Calculated properties

RPBE run on Pd13Zn3 (1 0 2) [I4/mmm] finished: adsorption energy of H by RPBE = -0.37 eV
r2SCAN run on ScZrMnNi3 (10-11) [R3m] finished: surface energy = 1.99 J/m2